HfSnSeS3 (space group C2/m); r²SCAN+D3(BJ); energy of mixing from Sn2SeS3 and Hf2SeS3 in the P-3m1 structure: 48.71 meV/atom
HfSn₃Se₂S₆ (space group C2/m); r²SCAN+D3(BJ); energy of mixing from Sn2SeS3 and Hf2SeS3 in the P-3m1 structure: 50.60 meV/atom